Simulation summary

bare Ru(0001) slab, surface Ru atom (bonded to 9 Ru, and to O of the adsorbate; 0.1 Å above the adsorbate-free surface's top heavy atom; one of 3 alike) beside intact adsorbed Hf(OMe)4, surface coverage 0.99 nm⁻²
functional: RPBE ΔSCF on r2SCAN+rVV10 geometries
remark: its lab check passed, but had no case like this
core-level Ru 3d5/2 binding energy (from the Fermi level, calibrated to one measured line): 279.89 eV
core-level Ru 3d5/2 binding-energy shift (relative to the substrate's own line): -0.10 eV

low quartz (silica), Cu_Si center, charge 0, spin 3/2, about C2 symmetry, nucleus: Si with 4 O at 1.61 to 1.63 Å, 3.11 Å from the atom with the most spin, mean of 2 alike, the higher in isotropic coupling's size of 2 such
functional: HSE
remark: the isotropic part lacks core polarization
principal ²⁹Si hyperfine value (smallest in size): 1.46 MHz
principal ²⁹Si hyperfine value (middle in size): 4.10 MHz
principal ²⁹Si hyperfine value (largest in size): 4.40 MHz

m-zirconia, Si_Zr–H_i, charge +1, C1 symmetry, local vibrational mode: the highest of 6, mainly a stretch of O-H
functional: PBEsol at r2SCAN's lattice
remark: rough, as the stretch pulls hard on its neighbours
harmonic wavenumber: 3038 cm-1

dissociation step *CCC → *C2 + *C on the (211) facet of Ir
functional: RPBE//rev-vdW-DF2
remark: the barrier may be too low, as DFT didn't follow the whole path
activation barrier from the adsorbed reactant: 1.37 eV

2-atom Cu cluster on H-covered Si(100)-(2×1), each dimer atom bearing one H, most stable configuration found, no reaction with the surface
functional: HSE06+D3(BJ)//r2SCAN+rVV10
remark: the same calculation in r2SCAN+rVV10 missed its lab check
binding energy per atom against free atoms (positive if bound): 2.11 eV

dissociation of adsorbed Al(CH3CH(CH2)CH3)Br2 into adsorbed Al(CH3CH(CH2)CH3)Br and Br on Al/Sc-terminated Al3Sc(111)
functional: harmonic transition-state theory on RPBE//rev-vdW-DF2
log10 of the forward rate constant in s⁻¹ (200 °C): 11.3
log10 of the forward rate constant in s⁻¹ (300 °C): 11.4
log10 of the forward rate constant in s⁻¹ (400 °C): 11.5
log10 of the backward rate constant in s⁻¹ (300 °C, per site at unit coverages): 9.5
log10 of the reaction probability per collision from the gas (300 °C): -0.4

W (tungsten) (Im-3m, no. 229), W-site Ta at the energy barrier top for 1/2[11-1] shear on (112)
functional: r²SCAN
Bader charge of Ta (on the site nearest the fault plane): 0.75 e
distance from Ta to its nearest atom (on the site nearest the fault plane): 2.748 Å
Bader charge of Ta (far from the fault): 0.81 e
distance from Ta to its nearest atom (far from the fault): 2.762 Å
relaxation volume (far from the fault): 1.6 Å³

amorphous-phase InGaZnO4, O atom (bonded to 3 In and 1 Ga at 1.90 to 2.28 Å), pristine, quenched model 2
functional: r²SCAN
remark: such values missed their lab check; a learned potential made the glass
quadrupole coupling C_Q of ¹⁷O: 3.12 MHz
field-gradient asymmetry η: 0.77

an isolated pair of neutral Fe and Ag atoms, lowest electronic state found, relative to the separate atoms
functional: scalar-relativistic CCSD(T)
remark: not checked against measurements
interaction energy (1.3 Å apart): 35.29 eV
interaction energy (1.5 Å apart): 14.79 eV
interaction energy (1.6 Å apart): 9.228 eV
interaction energy (1.8 Å apart): 3.232 eV

clean RuAl(110), B atom (in BCl2; bonded to 2 Cl, and to 2 Ru of the surface) of reacted BCl3 (split into BCl2 (on Ru) and Cl (on Al and Ru)), surface coverage 1.00 nm⁻²
functional: r2SCAN on r2SCAN+rVV10 geometries
remark: other products may be lower
Bader charge of B (ground state): 0.84 e
Bader charge of B (with the core hole, counting its charge): -0.25 e
adsorbate's gain of Bader electrons with the core hole (which overstates the charge transfer): 1.30

BPSG (Si28B6P4O75 model, Si:B:P = 14:3:2), reaction Si-O + H2O → Si-OH + H-O of one molecule with one Si-O bond, a single typical 1.64 Å bond between the attacked Si (bound to 4 O) and the leaving O (bound to 2 Si, bond angle 128°)
functional: r2SCAN on r2SCAN+rVV10 geometries
remark: not checked against measurements; the glass is a bond-switching model
energy of the molecule beside the bond before it reacts (relative to the free gas and the empty glass): -0.34 eV

fluorinated (0001)-oriented α-Al2O3 slab with 15.3 F atoms per nm² in bridging positions, N atom (in NH; bonded to H, and to F and 2 Al of the surface) of reacted NH (turned into FHN (with F from the slab, on Al)), surface coverage 0.73 nm⁻²
functional: HSE06 ΔSCF on r2SCAN+rVV10 geometries
remark: its lab check passed, but had no case like this; other products may be lower
core-level N 1s binding energy (from the vacuum level of the adsorbate-free surface, calibrated to one measured line): 407.00 eV

rearranged MnH2⁺ → MnH + H⁺ (gas phase)
functional: ωB97M-V//ωB97X-D3(BJ)
remark: not checked against measurements; unsure, as CCSD(T) disagrees; a ground state's spin is unsure
dissociation energy at 0 K: 8.28 eV

a 2-atom Cu cluster on monolayer WSe2, unreacted with the surface
functional: rev-vdW-DF2
remark: the same calculation in r2SCAN+rVV10 missed its lab check
energy of the heaped or upright form less the flat-lying form: -0.19 eV

gaseous SbOF3, name: trifluorooxoantimony
functional: binary-encounter-Bethe (BEB) theory on Hartree-Fock orbitals with an ωB97M-V threshold
remark: not checked against measurements
total electron-impact ionization cross section at 200 eV: 6.48 Å²
total electron-impact ionization cross section at 500 eV: 4.23 Å²
total electron-impact ionization cross section at 1000 eV: 2.68 Å²

conversion of Al(N(CH3)2)2* and RhCl(CO)2* into Al(N(CH3)2)2Cl* and Rh(CO)2* on aluminum/rhodium-terminated RhAl(110)
functional: optB88-vdW//rev-vdW-DF2
remark: the same calculation in rev-vdW-DF2 missed its lab check
activation barrier from the separately adsorbed reactants: 0.00 eV

Sb-doped 4H-SiC (P6₃mc, 1.56% of Si sites substituted, 7.6×10²⁰ cm⁻³), neutral dopant in a periodic supercell, hexagonal site with 4 C neighbors, undoped r2SCAN lattice parameters, 3m site symmetry, without SOC
functional: TASK on r2SCAN geometries
remark: the same calculation in HSE06 missed its lab check; another form is close in energy, and other methods may prefer it
Fermi level above the valence band edge: 3.241 eV
optical effective mass of the electrons: 0.414 m_e
unscreened plasma energy: 1.59 eV

intermediate in the gas-phase exchange of ligands between Al(CH3)3 and BH3 to give AlH(CH3)2 and BH2CH3, singlet state, old and new bonds both present
functional: ωB97X-D3(BJ)
Al-C distance (bond that the reaction breaks): 2.17 Å
Al-C Mayer bond order (bond that the reaction breaks): 0.42
B-H distance (bond that the reaction breaks): 1.29 Å
B-H Mayer bond order (bond that the reaction breaks): 0.51
Al-H distance (bond that the reaction forms): 1.73 Å
Al-H Mayer bond order (bond that the reaction forms): 0.44

a-GaZnO (Ga:Zn = 2:1), O atom (neighbours Ga at 1.86 Å (which has 3 O), Ga at 1.88 Å (4 O), Ga at 1.89 Å (4 O); 5.42 Å from the defect) at an O vacancy holding one H (charge 0; as H on metal; the missing O was bonded to 2 Ga and 1 Zn; nearest metals Ga at 1.9 Å, Ga at 2.0 Å, Zn at 2.1 Å, Ga at 2.6 Å and Zn at 3.1 Å)
functional: r²SCAN
remark: not checked against measurements; a learned potential made the glass; this form is never the stable one in HSE06
isotropic ¹⁷O hyperfine coupling: -64.1 MHz
principal ¹⁷O hyperfine value (smallest in size): -55.1 MHz
principal ¹⁷O hyperfine value (middle in size): -55.4 MHz
principal ¹⁷O hyperfine value (largest in size): -81.7 MHz

h-BN-like AlN with 16.7% Y substitution on the cation sublattice, layers constrained to be planar, Al40Y8N48 SQS supercell, one configuration, coherent with wurtzite (0001) at -1% biaxial strain
functional: HSE06 on r2SCAN+rVV10 geometries
remark: not checked against measurements
energy relative to the wurtzite film: 456.7 meV per formula unit

gas-phase dissociation InCl3(thf) → InCl3 + THF, thf: tetrahydrofuran
functional: ωB97M-V//ωB97X-D3(BJ)
remark: not checked against measurements
bond dissociation energy at 0 K: 1.19 eV

Si-Ge bond breaking by F⁻(aq) in SiGe modeled as a Si(GeH3)F2-GeH3 cluster, with 3 extra explicit water molecules and 1 M etchant, via an associative route other than the lowest route identified
functional: PBE0-D3(BJ)/SMD//B3LYP-D4
remark: this method missed its lab check; rough, as a constrained structure stands in for a saddle; ωB97M-V's barriers for Ge and SiGe are far above those from measured etch rates
Gibbs energy barrier at 25 °C (largest rise from the reactants or any minimum reached first): 47.0 kJ/mol

amorphous InGaZnO_x (In/Ga/Zn molar ratio 2/1/1), O atom (bonded to 2 In and 1 Ga; to 2 In, 1 Ga and 1 Zn without the defect; 3.91 Å from the defect) at interstitial H (charge +1; as a hydroxyl; nearest metals Ga at 2.3 Å, In at 2.4 Å, Ga at 2.5 Å, Ga at 2.8 Å and In at 3.0 Å)
functional: LAK on r2SCAN geometries
remark: such values missed their lab check; a learned potential made the glass
quadrupole coupling C_Q of ¹⁷O: 5.09 MHz

Mn segregated to the coincidence interface between Cu(111) and C-terminated 3C-SiC(-1-1-1), A = 0.72 nm² per solute, coincidence lattice of 13:9 surface meshes, azimuthal rotation 13.9°, SiC strained by -1.4% and -1.4%
functional: r²SCAN
remark: not checked against measurements; an idealized interface, with no sites tried inside the SiC; includes a transfer of charge that parted faces wouldn't have
free-surface segregation energy from a substitutional site in bulk Cu (negative if bound) (solute on the SiC fracture surface): -1.34 eV

V_O in amorphous In-Ga-Zn-O (In:Ga:Zn = 2:3:1 at. ratio), average over 3 sites, each O site surrounded by 2 Ga + 1 Zn
functional: HSE
remark: a learned potential made the glass; not checked against measurements; the RPA puts such levels lower in energy; some of its traps are shallow in r2SCAN, and may ionise in a larger cell
transition level below conduction band (+2/0): -0.02 eV
transition level below conduction band (+2/0, after any downhill hop at each charge): -0.31 eV
transition level below conduction band (+2/0, with both charges kept at one site): -0.02 eV

amorphous WO3 with an OH density of 4.1 nm⁻², as a model of native W oxide, MoO2Cl2 adsorbed on a full inhibitor layer of ethanol (bound by EtOH + OH* → C2H5O* + H2O; 3.4 per nm²), less one molecule per cell,, A = 1.46 nm², P = 10 Pa
functional: transition-state theory on rev-vdW-DF2//r2SCAN+rVV10
remark: not checked against measurements; one patch of a glass that a learned potential made; with estimated vibrations
log10 of the equilibrium fractional coverage by the intact molecule, ignoring reactions (400 °C): -9.8

surface-bound SiH on the (111) facet of molybdenum, slab cell with a surface area of 1.2 nm²
functional: rev-vdW-DF2
work function (0.8 per nm²): 4.39 eV
mean Bader charge per adsorbate (0.8 per nm²): -0.57 e
work function (5.8 per nm²): 5.06 eV
mean Bader charge per adsorbate (5.8 per nm²): -0.48 e
work function (9.2 per nm²): 4.68 eV
mean Bader charge per adsorbate (9.2 per nm²): -0.28 e

the gas-phase ion-pair formation e⁻ + 2-C4F8 → CF3CFCF⁺ (rearranged) + CF3⁻ + e⁻, parent molecule: (E)-octafluoro-2-butene
functional: r2SCAN-D4//ωB97X-D3(BJ)
remark: not checked against measurements
thermochemical threshold energy at 0 K: 9.87 eV

Ta (tantalum) (Im-3m, no. 229), C_i migration, p(CH4) = p(H2) = 1 bar, assuming a dilute solution and no compound formation
functional: RPBE + harmonic transition-state theory on rescaled r2SCAN geometries and vibrations
remark: the same calculation in r2SCAN missed its lab check on diffusivities; beyond the dilute limit, so only a formal value
log10 of the permeability in atoms/(m s) (100 °C): 8.0
log10 of the permeability in atoms/(m s) (400 °C): 16.8
log10 of the permeability in atoms/(m s) (800 °C): 21.1

amorphous InGaZnO_x (In/Ga/Zn molar ratio 4/2/3), O atom (bonded to 1 In, 1 Ga and 2 Zn; 2.85 Å from the defect) at an O vacancy (charge 0; the missing O was bonded to 1 In and 2 Ga; nearest metals Ga at 1.5 Å, In at 1.7 Å, Ga at 2.9 Å, In at 3.0 Å and Zn at 3.2 Å)
functional: r²SCAN
remark: such values missed their lab check; a learned potential made the glass
quadrupole coupling C_Q of ¹⁷O: 2.15 MHz
field-gradient asymmetry η: 0.56

an O vacancy near the interface of amorphous Al2O3 on amorphous InGa3Zn2O8, 2.3 Å into the amorphous InGa3Zn2O8 from interface 2, total charge 0, reaction: the O vacancy + H2 → 2 H on its cations
functional: HISS
remark: one path at one site in one model; not checked against measurements
energy of the final state relative to the neutral site alone and H2 in the gas: -0.13 eV

Hf–N bond breaking by HF2⁻(aq) in the Hf(OH)3-NH2 cluster model of an oxidized Hf nitride surface, 3 additional explicit H₂O, etchant at 1 mol L⁻¹, path starting with binding of the new group at the metal center
functional: ωB97M-V/C-PCM//B3LYP-D4
remark: this method missed its lab check; the metal has fewer neighbors than in many solids, so may react far more easily than its film; the metal may hold too few waters; ωB97M-V's barriers on metals are below measured ones
Gibbs energy barrier at 25 °C (largest rise from the reactants or any minimum reached first): 64.9 kJ/mol
log10 of the Eyring rate per bond in s⁻¹ (25 °C, 1 mol/L of etchant): 1.4